DFT results

Compound, Symmetry, System, Theory, Remark, Result
InAs, "P3m1, no. 156", "neutral As vacancy (V_{As}), 36-atom simulation cell, +2% equibiaxial strain parallel to (0001)", PBEsol, -, mean outward shift of the defect site's first shell of neighbours -0.182 Å; largest shift of a host atom 0.712 Å
(110)-oriented Ru2CoNi surface, "Pmmm, no. 47", d_slab = 4.2 Å, r2SCAN, doubtful: it includes the strain energy of another functional's geometry, surface energy 2.19 J/m²